Computed values

[r2SCAN+D3(BJ)] monoclinic C₆H₅NTe₃ (#11), at a pressure of 1 GPa: volume = 14 Å³/atom
[HSE06 hybrid DFT] triclinic Au₃CuNi₂Pt₆Ir₄ (#1): computed band gap = 0.0 eV
[HSE06 hybrid DFT] tetragonal CuBaPS₄ (#82), (001)-plane biaxial strain: +3%: lattice constant a = 7.008 Å, lattice constant c = 7.634 Å, density = 3.190 g/cm³, mean distance to the nearest neighbour = 2.252 Å, shortest distance from S to its first shell of neighbours = 2.053 Å, longest distance from S to its first shell of neighbours = 2.341 Å
[Stillinger-Weber (force field)] tetragonal Hg₃Zn₂Te₅ (#119): volume = 31 Å³/atom
[r2SCAN meta-GGA] tetragonal SnCu₆Ge (#123): volume = 13 Å³/atom
[PBEsol+DMFT] tetragonal Al₃Ag₃Co₂ (#123), at a pressure of 10 GPa: largest lasting moment of a d shell in the paramagnet = 0.321 μB, largest instantaneous moment of a d shell = 1.350 μB, mass enhancement of the quasiparticles = 1.588
[r2SCAN meta-GGA] monoclinic GaInZn₂MgO₆ (#6), (001)-plane biaxial strain: +1.5%: longest distance from In to its first shell of neighbours = 2.259 Å, strain normal to the (001) plane = -1.268 %
[rev-vdW-DF2] monoclinic PtMnS₄ (#12): bulk modulus = 45 GPa